According to HSE06, a vacancy–Al defect pair (VMg–AlMg) in MgO (space group Fm-3m, no. 225) (charge +1, spin 1, about C2v symmetry, nucleus: Al with 6 O at 1.91 to 2.05 Å, part of the defect, 3.58 Å from the atom with the most spin) (remark: the isotropic part lacks core polarization) has a smallest-magnitude principal component of A(²⁷Al) of -0.46 MHz, an intermediate-magnitude principal value of the ²⁷Al hyperfine tensor of -0.95 MHz and an aluminum-27 A-tensor principal value with the largest magnitude of -1.25 MHz.

At the HSE06 level, a Zr–Hf defect pair (ZrAl–HfAl) in w-AlN (charge +1, spin 1/2, about C1 symmetry, nucleus: Al with 4 N at 1.86 to 1.90 Å, 3.15 Å from the atom with the most spin) (remark: the isotropic part lacks core polarization) shows a smallest-magnitude principal component of A(²⁷Al) of 11.8 MHz, an intermediate-magnitude principal value of the ²⁷Al hyperfine tensor of 12.0 MHz and an aluminum-27 A-tensor principal value with the largest magnitude of 14.2 MHz.

At the HSE06 level, La on Al's site next to Y on Al's site in α-Al2O3 (space group R-3c) (charge +2, spin 1, about C1 symmetry, nucleus: Al with 5 O at 1.78 to 2.01 Å, 2.28 Å from the atom with the most spin) (remark: the isotropic part lacks core polarization) shows a smallest-magnitude principal component of A(²⁷Al) of -8.63 MHz, an intermediate-magnitude principal value of the ²⁷Al hyperfine tensor of -8.92 MHz and an aluminum-27 A-tensor principal value with the largest magnitude of -9.35 MHz.

At the HSE06 level, a vacancy–Al defect pair (VO–AlZr) in monoclinic ZrO2 (charge 0, spin 1/2, on the O site with 3 Zr at a mean 2.09 Å, about C1 symmetry, nucleus: Al with 5 O at 1.84 to 2.02 Å, part of the defect, 4.39 Å from the atom with the most spin) (remark: the isotropic part lacks core polarization) shows a smallest-magnitude principal component of A(²⁷Al) of 20.0 MHz, an intermediate-magnitude principal value of the ²⁷Al hyperfine tensor of 20.1 MHz and an aluminum-27 A-tensor principal value with the largest magnitude of 25.4 MHz.